Simulation summary

[HSE06+D3(BJ)] ZnO [P4₂/mnm]: theoretical smallest direct gap = 2.506 eV; vs experimental value: ZnO (P63mc): band gap 3.2 eV (300 K)
[PBE] Ti2N2O [Cc]: theoretical band gap = 1.46 eV
[PBE] ScCo2Ge2 [Pbcm]: net magnetic moment = 0.00 μB/atom
[MS2] MgLaLuO₄ [I4mm]: volume = 12.4 Å³/atom
[PET-OMAD-S+D3(BJ) (machine-learned potential)] BiSb₃Se₄Te₂ [R3m]: bulk modulus = 48 GPa
[PBEsol] HfW₂Mo₃N₆ [P3̄m1], external pressure of 2 GPa: lattice constant a = 2.854 Å, lattice constant c = 17.13 Å, density = 12.62 g/cm³, mean distance to the nearest neighbour = 2.166 Å, shortest distance from Mo to its first shell of neighbours = 2.154 Å, longest distance from Mo to its first shell of neighbours = 2.191 Å
[LDA] GeSSe [P3̄m1]: lowest optical phonon at the zone centre (negative if imaginary) = 28.20 cm⁻¹
[PBEsol] LiLaSn2O6 [I-42m]: formation energy = -2.15 eV/atom